First-principles data

- cubic Y₂O₃ (Ia3̄, cubic), Hf atom occupying an Y lattice site next to an interstitial H atom (Hf_{Y}–Hᵢ), C1 geometry, q = 0: RPBE at r2SCAN's lattice average distance between the defect H atom and 4 neighboring Y atoms 2.311 Å
- wurtzite GaN (P63mc), Be on Ga's site next to F on N's site, in its lowest form at each charge: DFT (r2SCAN) (remark: not checked against measurements) lowest principal value of the elastic dipole tensor for q = -1, EF = E_VBM (positive = expansive) -13.3 eV, intermediate principal value of the force dipole tensor (elastic dipole, positive for dilation of the crystal) in the -1 charge state, EF at the valence band top -1.4 eV, most positive principal value of the elastic dipole tensor for charge state -1, Fermi level pinned at the VBM (positive for an expansive defect) 6.6 eV
- amorphous In-Zn oxide (In:Zn = 2:1), In atom (bonded to 4 O; 3.17 Å from the defect) at an O vacancy holding two H (charge 0; as two H on metals; the missing O was bonded to 4 In; nearest metals In at 1.9 Å, In at 2.1 Å, In at 2.4 Å, In at 2.6 Å and In at 3.4 Å): LAK on r2SCAN geometries (remark: such values missed their lab check, which had only other elements; a learned potential made the glass; the sign means little, as η is near 1) indium-115 quadrupolar coupling C_Q 258 MHz
- H₂(ads) on Ir(100): r2SCAN+rVV10//rev-vdW-DF2 (remark: the same calculation in rev-vdW-DF2 missed its lab check; some starts fell apart, so it may be short-lived) E_ads (negative if bound) -0.07 eV
- monoclinic HfO2 (P21/c), Sr on Hf's site next to interstitial H, charge 0, spin 1/2, about C1 symmetry, nucleus: O with 1 O at 2.08 Å and 4 Hf at 2.18 to 2.44 Å, 2.08 Å from the atom with the most spin: PBEsol on HSE06 geometries (remark: this charge is never the stable one) ¹⁷O Fermi contact term -60.3 MHz, ¹⁷O anisotropic HFCC A_aniso (A∥ = A_iso + 2A_aniso) -60.8 MHz, CQ(¹⁷O) -5.64 MHz, Voronoi spin population of the atom 0.386 electrons
- a-InGaZnO (In:Ga:Zn = 3:1:1), In atom (bonded to 6 O; 3.41 Å from the defect) at interstitial H (charge -1; as a hydroxyl; nearest metals Zn at 2.4 Å, In at 2.6 Å, Ga at 2.6 Å, In at 2.7 Å and In at 2.9 Å): DFT (r2SCAN) (remark: such values missed their lab check, which had only other elements; a learned potential made the glass; metals trap two of the electrons, and in HSE06 such forms are almost never as stable as charge +1; includes a lasting rearrangement of the glass) indium-115 quadrupolar coupling C_Q 340 MHz, EFG asymmetry parameter η 0.62
- solution-phase equilibrium [Sn(C₂H₄O₂)(OH)(H₂O)₂]⁺ ⇄ [Sn(C₂H₃O₂)(OH)(H₂O)] + H⁺ + H₂O (solvent: water), ligand, in any protonation state: acetate: PBE0-D3(BJ)/SMD//B3LYP-D4 with no outer waters and a literature proton hydration energy (remark: the same calculation in ωB97M-V/SMD missed its lab check; the method's mean absolute error on like measurements is 4.1 log units) negative base-10 logarithm of the acid dissociation constant at 25 °C 1.1
- neutral hydrolysis of the Hf–N bond of HfF₃-NH₂ (a model cluster for the oxidized hafnium nitride surface) in water, hydrolytic cleavage in neat water with 3 additional explicit waters: ωB97M-V/SMD//B3LYP-D4 (remark: this method missed its lab check; includes the metal's uptake of water; the metal may hold too few waters) Gibbs free energy of association of the separated reactants into the reactant complex at 25 °C -157.5 kJ mol⁻¹, activation free energy ΔG‡ for breaking the Hf-N bond at 25 °C (referenced to infinitely separated reactants) -115.3 kJ mol⁻¹, Gibbs free energy of the product complex relative to the separated reactants at 25 °C -161.7 kJ mol⁻¹
- Al vacancy near the interface of a Si₃N₄ layer on the polar faces of Al₀.₂₅Ga₀.₇₅N, IF 1, metal-face (0001) Al₀.₂₅Ga₀.₇₅N against Si₃N₄, depth 5.8 Å in Al₀.₂₅Ga₀.₇₅N, NN: 4 N: TASK (remark: one site in one model; the same calculation in HSE06 missed its lab check) U_eff (q = -1) -0.07 eV
- elementary step SiHCl₃(ads) → SiHCl₂(ads) + Cl(ads) on NiSi(111) terminated by both Ni and Si, at a 1-dimethylamino-2-propoxide precoverage of 1.9 nm⁻², 1.54 nm² cell, dmap: 1-dimethylamino-2-propoxide: RPBE//rev-vdW-DF2 (remark: the layer has a lower arrangement that the search missed; the saddle is mainly another motion than the bond's breaking) reverse activation energy relative to the separately adsorbed products 2.35 eV
- clean ruthenium (0001) surface, ordered monolayer of the carboxylic acid C7H5F9O2 (R-COOH → RCOO* + ½ H2, R = 1H,1H,2H,2H-perfluorohexyl), packing density 3.17 molecules/nm², 2 per supercell: r2SCAN+rVV10 on rev-vdW-DF2 geometries (remark: not checked against measurements) per-molecule reaction energy ΔEr (from the uncoated surface and gaseous reactant, ΔEr < 0 favorable) -1.96 eV, work function of the bare surface 5.17 eV
- slab of Pca2_1 Hf₀.₅Zr₀.₅O₂(001) in contact on both sides with the Si face of short-circuited CoSi₂(001) electrodes, 8 cation planes thick, ordered alloy, fluorite-type CoSi2 strained to fit the film, abrupt single-domain model, polarization counted from cubic fluorite, with 1/2 O added and 1/2 H added for each outermost cation at its top interface, polarized toward the top interface: PBEsol with a finer k-mesh on r2SCAN+rVV10 geometries (remark: not checked against measurements; the electrode is strained by up to 5.1%; an electrode reconstructed; includes any change in the interface's reconstruction) energy of OH addition to the stoichiometric interface with respect to O₂ and H₂ at 0 K, uncorrected -3.85 eV per OH added